## rhombohedral K₄PCl [#166], C replacing P, sublattice concentration 1/4
r2SCAN results
remark: doubtful
density of states within about 0.4 eV of the Fermi level: 0.290 states/eV per atom

## Si7C [P-4m2], O substituting for C, 1 in 4
PBE results
density of states within about 0.4 eV of the Fermi level: 0.050 states/eV per atom

## orthorhombic ordered Ta₀.₅Nb₀.₅HfSi₂ [#47]
PBE results
density of states within about 0.4 eV of the Fermi level: 0.501 states/eV per atom

## hexagonal V₂NbN₃ [#187], neutral vacant Nb site, 24-atom supercell
PBE results
density of states within about 0.4 eV of the Fermi level: 0.352 states/eV per atom
spin polarisation near the Fermi level: 0.78 %
net spin moment of the cell: 0.244 μB
largest spin moment on one atom: 0.025 μB

## orthorhombic PtAgMg [#74]
WC results
density of states within about 0.4 eV of the Fermi level: 0.405 states/eV per atom

## monoclinic AgPt₃Au₂ [#5]
optB88-vdW results
density of states within about 0.4 eV of the Fermi level: 0.783 states/eV per atom

## cubic Ta₃TiC₄ [#221], W replacing Ti, 12.5% W doping
PBE results
density of states within about 0.4 eV of the Fermi level: 0.293 states/eV per atom

## trigonal Zr₃STe₅ [#156]
r2SCAN+rVV10 results
density of states within about 0.4 eV of the Fermi level: 0.250 states/eV per atom

## WReO₄, 2D form
rev-vdW-DF2 results
density of states within about 0.4 eV of the Fermi level: 0.369 states/eV per atom

## tetragonal SrHfBi₆ [#123]
LAK results
density of states within about 0.4 eV of the Fermi level: 0.536 states/eV per atom

## trigonal ordered Si₀.₅Ge₀.₃₇₅Sn₀.₁₂₅ [#156]
PBE results
density of states within about 0.4 eV of the Fermi level: 0.082 states/eV per atom

## L10 PtPd [P4/mmm], Fe substituting for Pt, under -0.75% of biaxial strain in the (001) plane, 12.5% Fe
PBE results
remark: doubtful
density of states within about 0.4 eV of the Fermi level: 1.361 states/eV per atom
spin polarisation near the Fermi level: -8.25 %

## tetragonal ordered Si₀.₅Ge₂.₅C [#111], In replacing Ge (next to 4 Ge), sublattice concentration 1/20
PBE results
density of states within about 0.4 eV of the Fermi level: 0.208 states/eV per atom

## orthorhombic TiIrO₄ [#65], neutral H at an interstitial site, 24-atom supercell
r2SCAN+rVV10 results
density of states within about 0.4 eV of the Fermi level: 0.300 states/eV per atom

## rhombohedral PbCdTe₂ [#166]
r2SCAN+SOC results
remark: doubtful: the average over energy may be far from the value at the Fermi level itself, and can even change the other way
density of states within about 0.4 eV of the Fermi level: 0.110 states/eV per atom

## hexagonal WAs [#186], (10-10) facet, 5.2-Å-thick slab
revPBE results
density of states within about 0.4 eV of the Fermi level: 0.677 states/eV per atom